DFT results

- lithium thallium titanium chloride (LiTl₂TiCl₆) (No. 164), (10-10) slab, 11.9 Å film: MS-PBEl magnetization M 0.10 μ_B/atom
- uranium titanium oxide (UTi₂O₆) (No. 12), (110) slab, 13.7 Å film: DFT (PBEsol) magnetization M 0.22 μ_B/atom
- cesium iridium sulfide (Cs₄IrS₄) (No. 12): DFT (PBEsol) (remark: not the ground state) magnetization M 0.33 μ_B/atom
- Co3Pd, (0001) film, about 8 Å thick: DFT (r2SCAN) magnetization M 1.50 μ_B/atom
- intermetallic Fe₆CoPt₂Ni (No. 99), (110) slab, 7.7 Å film: HSEsol magnetization M 2.23 μ_B/atom
- thallium copper bismuth chloride (TlCuBiCl₆) (No. 5), (100) slab, 13.8 Å film: DFT (LDA) magnetization M 0.00 μ_B/atom
- Hf5Co4Pd (P4/mmm): PBEsol+SOC magnetization M 0.24 μ_B/atom
- nickel cobalt germanide (NiCo₂Ge₂) (No. 187): DFT (LDA) (remark: not the ground state) magnetization M 0.23 μ_B/atom